DFT results

According to transition-state theory on ωB97M-V//r2SCAN+rVV10 (no better than guessing on published processes), the initial uptake of HfCl4 with no inhibitor on W native oxide (a-WO₃ model, OH coverage 4.1 nm⁻²) versus a-SiO₂ (OH coverage 4.1 nm⁻²) (precursor partial pressure 10 Pa) (remark: r2SCAN+rVV10 missed its lab check on sticking probabilities; first steps on ideal surfaces, not a film's selectivity; one patch of a glass that a learned potential made; the slab has a lower form; this approach missed its lab check on selectivity) has a log₁₀ of the uptake-rate ratio of oxidized W to SiO₂ at 150 °C of 0.0, a log₁₀ of the uptake-rate ratio of oxidized W to SiO₂ at 250 °C of 0.0 and a log₁₀ of the uptake-rate ratio of oxidized W to SiO₂ at 350 °C of 0.0.